| Formula | Space group | System | Theory | Remark | Result |
|---|---|---|---|---|---|
| CsPbAlCl6 | P312 | - | PBEsol | - | lowest optical phonon at the zone centre (negative if imaginary) -29.15 cm⁻¹; mean electronic relative permittivity 2.875; long-wavelength refractive index (mean over directions) 1.696; birefringence (extraordinary less ordinary index) -0.173 |
| ordered AlP0.5Sb0.5 | Pmc2_1 | (001) biaxial strain, ε = +0.5% | PBEsol | - | lowest optical phonon at the zone centre (negative if imaginary) 50.46 cm⁻¹; mean lattice thermal conductivity at 300 K 24.06 W/(m K); mean lattice thermal conductivity at 300 K with a single isotope of each element 24.36 W/(m K) |
| Co2Cu2Al | I4/mmm | - | r2SCAN | doubtful: it relaxed to a cell whose proportions differ from the given one's by over 8% | lowest optical phonon at the zone centre (negative if imaginary) 152.2 cm⁻¹ |
| ordered InSb0.75P0.25 | Cm | +2% [001] uniaxial strain | BEEF-vdW | - | lowest optical phonon at the zone centre (negative if imaginary) 24.96 cm⁻¹ |